DFT results

Y₃Pt₂Sn₄ in C2/m, monoclinic by r2SCAN meta-GGA => permittivity at 633 nm (ε1) 1.3, permittivity at 633 nm (ε2) 16
AuSb₄Te₇ in P-3m1, trigonal by r²SCAN+rVV10 => permittivity at 633 nm (ε1) -1.8, permittivity at 633 nm (ε2) 45
LaMgIn2Al in I-4m2 by r2SCAN meta-GGA => permittivity at 633 nm (ε1) 1.6, permittivity at 633 nm (ε2) 27
Sc₃TiC₂S₂ in P3m1, trigonal by r2SCAN meta-GGA => permittivity at 633 nm (ε1) 14, permittivity at 633 nm (ε2) 9.6
Ti2Ni-type Hf₂Co by r2SCAN meta-GGA => permittivity at 633 nm (ε1) 5.8, permittivity at 633 nm (ε2) 27
BaAg₃Ge in I4mm, tetragonal by r2SCAN meta-GGA => permittivity at 633 nm (ε1) -1.1, permittivity at 633 nm (ε2) 21
MnNiCu₂ in P4/mmm, tetragonal by r2SCAN meta-GGA => permittivity at 633 nm (ε1) -7.2, permittivity at 633 nm (ε2) 21
Y₆MgTe₈ in Fm-3m, cubic by r²SCAN+rVV10 => permittivity at 633 nm (ε1) 2.3, permittivity at 633 nm (ε2) 1.8
Zn₃In₄ in P6/mmm, hexagonal by r2SCAN meta-GGA => permittivity at 633 nm (ε1) -42, permittivity at 633 nm (ε2) 24
PdAu₄Zn in C2/m, monoclinic by r2SCAN meta-GGA => permittivity at 633 nm (ε1) -11, permittivity at 633 nm (ε2) 12
BaNiIrZn in R3m, rhombohedral by r2SCAN meta-GGA => permittivity at 633 nm (ε1) 1.1, permittivity at 633 nm (ε2) 13
Dy₄CoCd in F-43m, cubic by r2SCAN meta-GGA => permittivity at 633 nm (ε1) 0.32, permittivity at 633 nm (ε2) 18